Simulation summary

HSE06 run on wurtzite GaN, Be_i–Fe_Ga, charge +2, spin 5/2, about Cs symmetry, nucleus: Ga with 4 N at 1.93 to 1.95 Å, 3.2 Å from the atom with the most spin finished: e²qQ/h for ⁶⁹Ga = -6.01 MHz, EFG asymmetry (Vxx − Vyy)/Vzz = 0.06, spin-up minus spin-down electron count in the atom's Voronoi cell = 0.011 electrons, net s-electron spin within the atom's projector augmented-wave sphere = 0.002 electrons, p contribution to the site's PAW-sphere spin magnetisation = 0.007 electrons, d contribution to the site's PAW-sphere spin magnetisation = 0.004 electrons